Simulation summary

formula	symmetry	theory	permittivity at 633 nm (ε1)	permittivity at 633 nm (ε2)
hexagonal YPd2Al	No. 194	DFT (r2SCAN)	-7.9	8.2
hexagonal Lu2TlC	No. 194	DFT (r2SCAN)	-1.1	12
D022 Pd3Tl	-	DFT (r2SCAN)	-8.8	20
monoclinic Ca5Ni4	No. 12	DFT (r2SCAN)	-1.9	15
Ti4Nb5In2	C2/m	DFT (r2SCAN)	-3.4	24
rhombohedral Sc2SiSe	No. 166	DFT (r2SCAN)	2.7	13
Hf2RhIr	Cmcm	DFT (r2SCAN)	1.2	20
Pu2TcIn	P4/mmm	DFT (r2SCAN)	-6.6	25
tetragonal Y2AuSb4	No. 115	r²SCAN+rVV10	1.2	12
monoclinic BaLa3Ru	No. 12	DFT (r2SCAN)	-2.4	17
cubic Pt2ZrGa	No. 225	DFT (r2SCAN)	-0.78	9.0
orthorhombic Ni6Zn5Si	No. 71	DFT (r2SCAN)	-7.8	14
orthorhombic Mg3Ir2Ga9	No. 71	DFT (r2SCAN)	0.42	28
Sc3Ru2Cu	P4/mmm	DFT (r2SCAN)	2.9	13
orthorhombic Y5TaRu6	No. 71	DFT (r2SCAN)	1.8	16
LaAu2Sn	P63/mmc	DFT (r2SCAN)	-0.53	14
monoclinic ZrPd8Zn2	No. 12	DFT (r2SCAN)	-3.1	24
hexagonal HoMgIn	No. 189	DFT (r2SCAN)	-5.0	26
tetragonal MgNb4Rh5	No. 123	DFT (r2SCAN)	-1.7	34
tetragonal MgZr2Pd9	No. 123	DFT (r2SCAN)	19	40
monoclinic Sc6Ge2SeS3	No. 12	DFT (r2SCAN)	4.4	12
rhombohedral Sc2SnS	No. 166	DFT (r2SCAN)	-3.8	17
trigonal Mg2NbRh3	No. 164	DFT (r2SCAN)	6.6	20
monoclinic CuAgGa	No. 12	DFT (r2SCAN)	-15	16